Calculations on Pm2MgO4 (Pbam) with r2SCAN (remark: 4f moments left out) yield a net spin moment of 0.00 μ_B/atom.
Calculations on Ba5Ca (P63/mmc) with r2SCAN yield a largest site-resolved magnetic moment of 0.13 μ_B, a saturation magnetization of 0.01 T and a spin polarization ratio at the Fermi energy (absolute value) of 32 %.
With r2SCAN, we obtain for CaLiF₃ (R3c) an E_form of -3.74 eV per atom.
With r2SCAN+D4, we obtain for NbTeSe (P6₃mc) (remark: the magnetic order is undecided) a net spin moment of 0.28 μ_B/atom.
Calculations on ordered Rb₀.₅Na₂.₅Bi (P3m1) with HSE06 yield a calculated band gap of 0.10 eV.
Calculations on Sb₂O₃ (Pccn) with an optimally tuned hybrid (PBE-based, with a spin-orbit correction) yield a calculated optimally tuned hybrid-functional separation between the lowest direct gap and the fundamental gap of 0.00 eV.
Calculations on PtMn₂Te₃I₂ (P3̄m1) (transition: Néel) with r2SCAN linear response yield a linear-response Curie–Weiss temperature Θ_CW of -952 K.
With r2SCAN, we obtain for orthorhombic perovskite OsCaO₃ a calculated band gap of 0.00 eV.